DFT results

(101)-oriented α-cristobalite SiO₂ with a single-silanol surface concentration of 4.9 × 10¹⁴ cm⁻², O atom (in a molecule with no bond to the surface; bonded to C and Si; one of 2 alike) of intact adsorbed (3-aminopropyl)triethoxysilane, coverage 0.61 per nm² | r²SCAN+rVV10 | bond length d(O-C): 1.43 Å | bond length d(O-Si): 1.63 Å | height above the topmost non-hydrogen atom of the adsorbate-free surface: 2.7 Å
an isolated pair of neutral Cu and Hg atoms, lowest electronic state found, head-on collision, by centre-of-mass energy | scalar-relativistic CCSD(T) (remark: not checked against measurements) | turning-point distance for a collision energy of 1 eV: 2.051 Å | turning-point distance for a collision energy of 3 eV: 1.883 Å | turning-point distance for a collision energy of 10 eV: 1.650 Å | turning-point distance for a collision energy of 30 eV: 1.413 Å | turning-point distance for a collision energy of 100 eV: 1.143 Å | turning-point distance for a collision energy of 300 eV: 0.898 Å
AsH₃⁺ + HfF₄ + 2e⁻ fragmentation channel of gas-phase HfF₄(AsH₃) under electron impact | ωB97M-V//ωB97X-D3(BJ) (remark: not checked against measurements) | Eth (thermochemical, 0 K): 10.02 eV
gas-phase dissociative electron attachment e⁻ + NMe2 → NMe + CH3⁻, parent molecule: dimethylaminyl radical | PBE0-D3(BJ)//ωB97X-D3(BJ) (remark: not checked against measurements) | Eth (thermochemical, 0 K): 3.12 eV
missing O atom with 2 H atoms added, near the boundary of amorphous Al₂O₃ on amorphous InGaZn₄O₇, 6.4 Å into the amorphous InGaZn4O7 from interface 1 | r2SCAN meta-GGA (remark: one site in one model; a metastable level in HSE06; the glass itself may hold the carrier; the same calculation in HSE06 missed its lab check) | +1/0 CTL referenced to the VBM of amorphous InGaZn₄O₇: 1.04 eV
amorphous indium gallium zinc oxide (In:Ga:Zn = 4:2:3 in atomic ratio) with interstitial oxygen, at a site where it rests at charge 0 as a peroxide ion, with O bonded to Ga at 1.96 Å, Zn at 2.07 Å, and O bonded to Zn at 2.19 Å, In at 2.29 Å, In at 2.37 Å | r2SCAN meta-GGA (remark: a learned potential made the glass; not checked against measurements, and a related check on crystals missed; the RPA puts such levels lower in energy; one site in one model) | (-2/0) level's depth below the conduction band minimum: 0.36 eV
an isolated pair of neutral Co and Ta atoms, lowest electronic state found, relative to the separate atoms | scalar-relativistic ωB97M-V (remark: not checked against measurements; lacks spin-orbit coupling, which matters here) | E_int at R = 1.6 Å: 2.912 eV | E_int at R = 1.8 Å: 0.167 eV | E_int at R = 2 Å: -0.697 eV
wurtzite ZnO [P63mc], Cu on Zn's site next to a vacancy of Zn, charge -1, spin 1, about Cs symmetry, nucleus: Zn with 4 O at 1.94 to 1.99 Å, 3.21 Å from the atom with the most spin, mean of 2 alike | r²SCAN on HSE06 geometries (remark: the isotropic part lacks core polarization) | ⁶⁷Zn Fermi contact parameter a: -5.79 MHz | Zn-67 anisotropic HFCC A_dip (A∥ = A_iso + 2A_dip): -0.66 MHz
baddeleyite-type HfO₂, substitutional C on the O site (C_O), on the O site with 3 Hf neighbours at a mean 2.08 Å, net spin 0 μB at charge +6 and 1 μB at charge +5 | HISS (remark: it has rearranged away from the named sites; one charge is never the lowest (negative U); an unsure charge correction) | offset ΔQ of the potential energy curve minima for charge states +6 and +5: 3.27 amu^½ Å | largest shift in atomic position between the relaxed +6 and +5 charge states: 0.26 Å
gaseous Au(OH), name: hydroxogold | ωB97M-V//ωB97X-D3(BJ) | energy change on structural relaxation of the cation after vertical ionization: -0.05 eV | negative-ion energy change on relaxing from the neutral's geometry: -0.12 eV
amorphous Si₃N₄ surface with 4.3 NH₂ nm⁻² and 4.3 NH nm⁻², reaction N-H* + HfCpCl3 → N-Hf(C5H5)Cl2* + HCl (HfCpCl3 = trichloro(cyclopentadienyl)hafnium) at a full inhibitor layer of acetylacetone (enol) (bound by Hacac + NH2* → C5H7O2* + NH3; 3.4 per nm²), less one molecule per cell,, 1.16 nm² cell | ωB97M-V//r²SCAN+rVV10 (remark: not checked against measurements; from a constrained structure, not a true saddle; its edge-sharing tetrahedra may be unusually reactive; one patch of a glass that a learned potential made; the slab has a lower form) | transition-state energy relative to the separated reactants: 1.07 eV | activation barrier relative to the adsorbed state: 2.14 eV | transition-state energy difference between the inhibited and uninhibited surfaces (inhibited − uninhibited, each at its best site): 1.79 eV
Cl_Ni substitutional defect at the Σ5 (310)[001] symmetric tilt GB in NiSi₂ (fluorite), most stable site, one solute atom per 0.92 nm² | r2SCAN meta-GGA | d_min(Cl-Si) at the Cl solute: 2.27 Å | d_min(Cl-Ni) at the Cl solute: 3.13 Å | Bader charge on the Cl solute atom: -0.80 e | volume of the Voronoi polyhedron around the Cl solute: 18.0 Å³